Computed values

formula  space group  system  method  remark  result
α-cristobalite SiO2(101) slab with single (Q3) silanols at a coverage of 4.9 nm⁻²  -  Si atom (in C4H13N2Si; bonded to H and 2 N, and to O of the surface) of the adsorbed product of the step O-H* + SiH(NMe2)3 → O-SiH(NMe2)2* + HNMe2, adsorption density 0.61 nm⁻²  r²SCAN+rVV10  the product may have lower forms  bond length Si-H 1.48 Å; shortest bond length Si-N 1.69 Å; longest bond length Si-N 1.76 Å; bond length Si-O (to the surface) 1.62 Å; height above the adsorbate-free surface's top heavy atom 1.6 Å
F⁻ attack on a Si(OH)3-SnH3 cluster representing SiGeSn with Si–Sn bond rupture in aqueous medium  -  3 additional explicit H₂O, etchant at 1 mol L⁻¹, associative reaction path  r²SCAN-D4/SMD//B3LYP-D4  this method missed its lab check; in ωB97M-V/SMD it lies below a neighboring minimum, so is no barrier from that side  Gibbs energy of the second transition state relative to the separated reactants (Si-Sn breaks, 25 °C) 8.6 kJ/mol
isolated Si⁰–W⁰ atom pair  -  lowest electronic state found, head-on collision, vs. center-of-mass energy  scalar-relativistic r²SCAN  not checked against measurements  distance of closest approach (at 300 eV) 0.795 Å; distance of closest approach (at 1000 eV) 0.562 Å; distance of closest approach (at 3000 eV) 0.3934 Å
InGaZnO4 in the amorphous phase  -  O vacancy (charge +1; the missing O was bonded to 1 In, 2 Ga and 1 Zn; nearest metals Ga at 1.8 Å, Zn at 2.1 Å, In at 2.3 Å, Ga at 2.3 Å and Ga at 3.4 Å)  LAK on r²SCAN geometries  not checked against measurements; a learned potential made the glass; it may ionize in a larger cell; this form is never the stable one in HSE06  standard deviation of the whole ESR pattern from In, Ga and H hyperfine splittings 81.6 mT; standard deviation of the whole ESR pattern from In, Ga and H hyperfine splittings (without the nucleus that adds most) 45.5 mT; participation ratio of the spin (as a share of a cell of about 170 atoms) 0.056
a-Al2O3 surface, no adsorbates  -  ligand transfer O* + NbF5 → O-NbF4* + F*, which hands F to a top Al atom (originally bonded to 3 O), lateral cell area of 1.11 nm²  r²SCAN+rVV10  not checked against measurements; one patch of a glass that a learned potential made  reaction energy (from the separated reactants to the product) -2.68 eV; reaction energy (from the separated reactants to the product, at the best site found) -3.33 eV
molybdenum  No. 229  niobium diffusion by exchange with a vacancy, substitutional on the Mo site, paired with V_Mo  r2SCAN  this method missed its lab check on differences between solutes  activation energy of diffusion with equilibrium vacancies 4.49 eV; activation energy of diffusion at a fixed vacancy concentration 1.38 eV
gas-phase dissociative ionization e⁻ + nacnac → CH3NC(CH3)CHCCH3 + NMe⁺ (rearranged) + 2 e⁻  -  parent molecule: the neutral radical of the N,N'-dimethyl-2,4-pentanediiminato ligand  B2GP-PLYP-D3(BJ)//ωB97X-D3(BJ)  not checked against measurements; spin-contaminated  thermochemical threshold energy at 0 K 11.60 eV
gaseous ZnCl(OiPr)  -  name: chloro(isopropoxo)zinc  ωB97M-V without VV10//ωB97X-D3(BJ)  -  dipole moment 1.99 D
single Mo adatom on the Ta(110) surface whose outermost layer is one-quarter Bi  -  -  r²SCAN+rVV10  not checked against measurements; the adatom is metastable, as it's lower once it enters or rearranges the surface; it may sink or react before it hops; a lower route may have been missed; the adatom is partly embedded, or the surface buckles under it; the added element's arrangement is assumed  hopping diffusion barrier in the easiest direction 1.094 eV; barrier for exchange with a surface atom 0.331 eV
hcp Ru(11-20) after random deposition of 7.5 O atoms per nm² and a subsequent anneal  -  average of 2 samples, 80 Å² surface supercell  r2SCAN  not checked against measurements  fraction of reflected electrons that keep their in-plane wavevector 0.46; fraction of electrons reflected into another band 0.55
polar Pca2₁ phase of HfO2 with 6.25 cat.% Lu and compensating vacancies on 1.56% of O sites  -  (001)-oriented film, ε = 0% (biaxial), one Hf30Lu2O63 special quasirandom structure, monodomain, x1 along the long cell axis, x3 along P referenced to fluorite  LDA  not checked against measurements  elastic constant C11 412 GPa; elastic constant C22 403 GPa; elastic constant C33 396 GPa; elastic constant C23 139 GPa; elastic constant C13 135 GPa; elastic constant C12 169 GPa
H2O2 + Sc(OH)2(OSc(OH)2(H2O))(H2O) → Sc(OH)2(OOH)(H2O) + Sc(OH)3(H2O) in aqueous solution  -  non-ionized species at 1 mol·L⁻¹ in pure water, solvent not modeled explicitly  r²SCAN-D4/SMD//B3LYP-D4  checked against only a few measurements  Gibbs energy of reaction at 25 °C 19.3 kJ/mol
anosovite-type tritantalum pentanitride  -  ruthenium at an interstitial site (Ru_i), under the most favourable growth conditions for the dopant, Δμ_Ru = 0 eV relative to the elemental phase  r²SCAN with HSE06 band edges  a lower state may be missing; not checked against measurements  formation energy with Fermi level at valence band top (charge -2) 6.80 eV; formation energy with Fermi level in mid gap 1.01 eV
amorphous Si28B24N54C8H10 cell representing SiBCN with 8 at.% H  -  reaction B-N + H2 → B-H + H-N of one molecule with one B-N bond, representative site, bond length 1.46 Å, first shell of attacked B: 2 N + 1 C, first shell of leaving N: 2 B + 1 Si at 113° and 137° to the bond  PBE0-D3(BJ) on r²SCAN+rVV10 geometries  the glass is a bond-switching model; this glass's gap and easiest reactions may be those of defects  calculated gap of the cell at Γ (before the molecule comes) 4.30 eV; calculated gap of the cell at Γ (with the molecule beside it, before it reacts) 4.29 eV; calculated gap of the cell at Γ (at the transition state) 4.27 eV; calculated gap of the cell at Γ (in the product) 4.31 eV
H2O2 adsorbed on a bare AlN(10-10) slab  -  coverage 1.08 per nm², reacted: split into O2 (on Al) and 2 × H (on N), 2 O-H bonds opened  RPBE-D3//r²SCAN+rVV10  not checked against measurements; other products may be lower  reactive adsorption energy from the gas (negative if exothermic) -3.93 eV
bare Mo(110) versus amorphous HfO2 with 6.7 OH per nm²  -  initial uptake of MoO2Cl2 after the inhibitor acetylacetone (enol) (100 Pa; a full layer wherever it stays), precursor at 10 Pa  transition-state theory on rev-vdW-DF2//r²SCAN+rVV10 (no better than guessing on published processes)  this method missed its lab check on sticking probabilities; first steps on ideal surfaces, not a film's selectivity; one patch of a glass that a learned potential made; this approach missed its lab check on selectivity; uptake on HfO2 is rough; uptake on Mo(110) is rough  log10 of the uptake rate on Mo(110) over that on HfO2 (250 °C) 2.6
hydroxylated m-ZrO2(-111) with 4.5 × 10¹⁴ bridging OH/cm²  -  reaction [C2H5O]* + HfCl4 → Cl* + [C2H5O]HfCl3* at a full inhibitor layer of ethanol (bound by EtOH + OH* → C2H5O* + H2O; 4.5 per nm²), lateral cell area: 1.33 nm²  HSE06-D3(BJ)//r²SCAN+rVV10  not checked against measurements; from a constrained structure, not a true saddle  transition-state energy (relative to the separated reactants) -0.73 eV
reaction Al(N(CH3)2)(Me-amd)* → Al(N(CH3)2)* + Me-amd* on Al-terminated RuAl(100)  -  Me-amd: N,N'-dimethylacetamidinate  rev-vdW-DF2  -  Al-N distance in the transition state (breaking bond) 3.47 Å; magnitude of the transition state's imaginary frequency (rigid slab) 53 cm-1; net Bader charge on the adsorbate in the transition state -1.59 e; zero-point correction to the forward barrier 0.03 eV
Cu_2/β-Si3N4(0001) (bare surface)  -  putative global minimum, unreacted with the surface  r²SCAN+rVV10  this method missed its lab check; the surface is metastable, as it has a lower form  binding energy per atom against isolated adatoms (positive if bound) 0.04 eV; energy to detach one atom as an isolated adatom 0.07 eV; energy per atom relative to the bulk metal 0.42 eV; binding energy per atom against free atoms (positive if bound) 3.71 eV
o-hafnium(IV) oxide  No. 29  copper substituting for hafnium (Cu_Hf)  HSE06  a charge may not be stable; the carriers may be the host's own; a further charge may be stable; this method missed its lab check  highest stable charge 4 e
reaction Co(EtCp)* + H* → Co* + EtCpH* on Si-terminated CoSi2(111)  -  EtCpH: 1-ethylcyclopentadiene  RPBE//rev-vdW-DF2  the saddle is only one stage's, and another may be higher; DFT didn't follow the whole path; the saddle is mainly another motion than the bond's breaking  activation barrier from the separately adsorbed reactants 1.71 eV
bare Ge(100), with buckled dimers (p(2×2))  -  1.28 nm² cell  r²SCAN+rVV10  -  highest occupied level of the slab's upper half (relative to vacuum) -4.97 eV; lowest unoccupied level of the slab's upper half (relative to vacuum) -4.65 eV
polar orthorhombic (Pca21) ZrO2 with Y on 6.25% of the cation sites and Ta on 6.25% of the cation sites  -  (001) film at +2% biaxial strain, one quasi-random Zr28Y2Ta2O64 cell, single domain, axis 1 the long one and 3 along the polarization as counted from fluorite  PBEsol  not checked against measurements  elastic constant C11 230 GPa; elastic constant C22 339 GPa; elastic constant C33 325 GPa; elastic constant C23 103 GPa; elastic constant C13 67 GPa; elastic constant C12 69 GPa
P-doped SiGe (F-43m, 7.3×10²⁰ cm⁻³, 3.12% of Ge sites substituted)  -  ordered alloy, periodically repeated neutral dopants, lattice constants fixed at the undoped r2SCAN values, no SOC  r2SCAN  not checked against measurements  dopant scattering potential for electrons (rms matrix element times cell volume, between states 0.57 Å⁻¹ apart and 0.04 eV from the band edge) 6 eV Å³